Simulation summary

Formula; Symmetry; Case; Functional; Remark; Result
Cs₃HO₈Se₂ phase III; -; phosphorus on the oxygen site (P_O) (site 2 of 3), doped with 12.5% phosphorus; r2SCAN; doubtful: two programs disagree under PBEsol; maximum local spin moment 0.135 μB
O₄STe; No. 9; neutral lithium interstitial defect (Liᵢ), 24-atom simulation cell; PBEsol; -; total spin moment m_s of the cell 1 μB
LaAuIn; -; (001) film, about 12 Å thick (on the ordered crystal's own axes), with Sr for the outermost La; PBEsol; -; "nearest-neighbor distance averaged over all atoms 2.904 angstrom; distance between the outermost atomic planes 11.44 angstrom; d_NN between a substituted site and the rest of the film 3.180 angstrom"
HgS₃Sn₂; No. 139; neutral mercury vacancy (V_Hg), vs. pure elements, 30 atoms/cell; vdW-DF-C09; doubtful: it includes the strain energy of another functional's geometry; energy of formation 0.6 eV
HfNbSeTe₃; No. 6; -; HSE06+D3(BJ); -; DOS within ~0.4 eV of E_F 0.400 states/eV per atom
AlAsGa₃P₃(010); No. 25; 9.7 Å thick film; WC; -; EA 4.3 eV
Bi₃SbSc₄; No. 13; lead on the scandium site (Pb_Sc) (next to 5 Bi and 1 Sb), doped with 6.25% lead; PBEsol; -; DOS within ~0.4 eV of E_F 0.251 states/eV per atom
Sr3Ga2As4; C2/m; -; LDA; -; DOS within ~0.4 eV of E_F 0.099 states/eV per atom
BaAg2Ge2; I4/mmm; (100) surface, 6.8 Å film; r2SCAN; -; workfunction 3.6 eV
CoNiSi₂Zr₂; No. 26; -; r2SCAN; -; "mass density 6.690 g/cm^3; nearest-neighbor distance averaged over all atoms 2.461 angstrom; lattice parameter a 3.802 angstrom; length of lattice vector b 7.190 angstrom; cell parameter along the c axis 6.470 angstrom; mean interatomic distance between cobalt and its 4 nearest neighbouring atoms 2.368 angstrom"
Al₃CoCu₂; No. 156; -; r2SCAN; -; "DOS within ~0.4 eV of E_F 0.406 states/eV per atom; degree of spin polarisation around E_F -20.73 %; maximum local spin moment 1.047 μB"
N₄Ta₂TiW; No. 156; antimony on the tantalum site (Sb_Ta) (site 2 of 2), doped with 12.5% antimony; r²SCAN+D3(BJ)-ATM+SOC; -; DOS within ~0.4 eV of E_F 0.203 states/eV per atom
Au2Cu3InSn6; R-3; neutral Au-on-Cu antisite (next to 1 Au, 1 In and 6 Sn), 24-atom cell; PBEsol; -; DOS within ~0.4 eV of E_F 0.375 states/eV per atom
CuMo₂Ru(110); No. 99; 6.7 Å thick film; HSE06; -; DOS within ~0.2 eV of E_F 0.760 states/eV per atom
CoPt3; R-3m; (11-20) surface, 8.2 Å film; HSE12s; doubtful: it includes the strain energy of another functional's geometry; surface energy γ 2.1 J m⁻²
AgCu₂Pd₃(101̄0); No. 164; 4.7 Å thick film; PET-OMAD-S (machine-learned potential); -; surface energy γ 1.7 J m⁻²
NbSbTi(100); No. 107; 3.5 Å thick film; vdW-DF3-opt2; -; workfunction 3.9 eV
Al₂AsB₃P₄; No. 160; -; HSE06; -; "computed maximum gap around the Fermi energy 1.153 eV; computed energy separation between the highest filled and lowest empty states 1.153 eV"
Br₃Cl₂Cs₂OW; No. 42; -; PET-MAD-S 1.6 (machine-learned potential); -; "speed of sound (shear waves, polycrystal) 1.169 km/s; Debye temperature from elastic constants 121.1 K"
Al₅As₂P₂Sb(112̄0); No. 160; 6.0 Å thick film; HSE06; -; computed band gap E_g 0.7 eV
Cs₃In₂KO₈Sc₂; No. 12; -; PBEsol; -; effective mass of electrons 0.46 m₀
Ni₆Sc₂Si; -; (0001) thin film, film thickness ~11 Å, plane indexed on the ordered lattice, Pd replacing the outermost Ni atoms; PBEsol; -; workfunction 4.6 eV
AgSn2; I4/mmm; Pb substituting for Sn, 1 in 18; AM05; doubtful: it includes the strain energy of another functional's geometry; substitution energy 0.1 eV
AlAs₃Ga₂(100); No. 5; 18.0 Å thick film; HSE06; -; surface energy γ 0.8 J m⁻²
GePt₈(100); No. 139; 12.4 Å thick film; r²SCAN+SOC; doubtful: it includes the strain energy of another functional's geometry; surface energy γ 1.5 J m⁻²
Li₂SSe₃Ta₂; No. 156; phosphorus on the selenium site (P_Se) (site 3 of 3), on 1 of 12 sublattice sites; LDA; doubtful: it includes the strain energy of another functional's geometry; substitution energy 0.7 eV
filled β-Mn-type Mo₃NPd₂; -; sulfur on the nitrogen site (S_N), on 1 of 4 sublattice sites; PBEsol; -; DOS within ~0.4 eV of E_F 0.571 states/eV per atom
Lu2InF7; Cmmm; -; r2SCAN; -; median photon energy of the optical transitions 10.44 eV
In₂O₆SnSr; No. 146; antimony on the tin site (Sb_Sn), on 1 of 4 sublattice sites; PBEsol+D3(BJ); doubtful: it includes the strain energy of another functional's geometry; substitution energy 1.2 eV
IrSi₃U; No. 107; neutral silicon-on-iridium antisite defect (Si_Ir), vs. pure elements, 25 atoms/cell; r2SCAN; doubtful; energy of formation 4.0 eV
C₄Mo₃Nb; No. 42; -; PET-OMAD-S (machine-learned potential); -; atomic volume 10 Å³/atom
GaLaNi(112̄0); No. 194; 6.4 Å thick film; HSE06; -; computed band gap E_g 0.0 eV